Simulation summary

Formula & Symmetry & Functional & Result \\
\hline
Co$_3$Cr(PO$_4$)$_4$ & No. 6 & r2SCAN+U & site moments (Cr) -2.38 μB \\
SrEuCmNbO$_6$ & No. 2 & r2SCAN meta-GGA & site moments (Eu) 6.64 μB \\
NiTi2S4 & C2/m & r2SCAN meta-GGA & site moments (Ni) 0.85 μB; site moments (Ti) -0.33 μB \\
Rb2MnF6 & Fm-3m & r2SCAN+U & site moments (Mn) 2.50 μB \\
Ti$_4$CuC$_3$ & No. 194 & r2SCAN meta-GGA & site moments (Cu) 0.05 μB \\
KPbTiCl$_6$ & No. 9 & r2SCAN+U+rVV10 & site moments (Ti) 0.82 μB \\
YZrAu & No. 11 & r2SCAN meta-GGA & site moments (Zr) 0.25 μB \\
Ti2V(PO4)3 & R-3c & r2SCAN+U & site moments (Ti) -0.36 μB; site moments (V) 2.33 μB \\